Simulation summary

SrAl2HfO6 (strontium aluminum hafnium oxide) (space group P4/mmm, #123); PBEsol; directional harmonic mean hole mass ⟨1/mh*⟩⁻¹: 1.785 mₑ
Mg2SnGeO6 (space group R3, #146), +1.6% uniaxial strain along [1-100], other dimensions held; PBEsol (remark: doubtful); directional harmonic mean hole mass ⟨1/mh*⟩⁻¹: 1.931 mₑ
yttrium oxytungstate (space group Ccce, #68); PBEsol (remark: doubtful); directional harmonic mean hole mass ⟨1/mh*⟩⁻¹: 1.550 mₑ
MgZnSSe (space group P3m1, #156), at 3 GPa; PBEsol+U; directional harmonic mean hole mass ⟨1/mh*⟩⁻¹: 0.462 mₑ
BaAl2ZrO6 (barium aluminum zirconium oxide) (space group P4/mmm, #123); PBEsol; directional harmonic mean hole mass ⟨1/mh*⟩⁻¹: 1.815 mₑ
cubic rubidium lead iodide (space group Pm-3m, #221); PBEsol; directional harmonic mean hole mass ⟨1/mh*⟩⁻¹: 0.111 mₑ; VRH shear modulus G: 6.96 GPa; isotropic Young's modulus in the Voigt–Reuss–Hill (VRH) scheme: 18.40 GPa; C11: 42.48 GPa; C12: 4.41 GPa
MoSeTe (space group P-6m2, #187); optB88-vdW; directional harmonic mean hole mass ⟨1/mh*⟩⁻¹: 1.054 mₑ; VRH shear modulus G: 30.97 GPa; isotropic Young's modulus in the Voigt–Reuss–Hill (VRH) scheme: 77.61 GPa; C11: 152.9 GPa; C12: 46.06 GPa
CdZn3O4 (cadmium zinc oxide) (space group Amm2, #38); PBE; directional harmonic mean hole mass ⟨1/mh*⟩⁻¹: 0.234 mₑ; VRH shear modulus G: 28.78 GPa; isotropic Young's modulus in the Voigt–Reuss–Hill (VRH) scheme: 79.33 GPa; VRH Poisson's ratio: 0.378; aggregate compressional wave velocity VP: 5.179 km s⁻¹
TiSiC2 (space group Cm, #8), -1.6% biaxial strain in the (001) plane; r2SCAN; directional harmonic mean hole mass ⟨1/mh*⟩⁻¹: 0.860 mₑ
La4MgOS6 (space group P63mc); r2SCAN; directional harmonic mean hole mass ⟨1/mh*⟩⁻¹: 0.886 mₑ
SnC2O6 (space group C2, #5); LDA; directional harmonic mean hole mass ⟨1/mh*⟩⁻¹: 2.027 mₑ
SnGeSe2, 2D sheet, +2% biaxial strain in its plane; PBEsol; directional harmonic mean hole mass ⟨1/mh*⟩⁻¹: 0.197 mₑ; total energy per atom referenced to zero strain: 6.309 meV per atom; average in-plane stress σ2D (+ tensile, − compressive): 1.166 N/m